DFT results

orthorhombic Co$_{2}$Rh (space group Immm, #71)
functional: PBE
lowest optical phonon at the zone centre (negative if imaginary): 157.5 cm⁻¹

orthorhombic Ti$_{2}$ZrPb$_{3}$O$_{9}$ (space group Pmm2, #25), N dopant on an O site (site 3 of 6), 1 out of 18
functional: HSE06
remark: doubtful
computed widest gap near the Fermi level: 1.277 eV
net spin moment of the cell: 1 μB
largest spin moment on one atom: 0.510 μB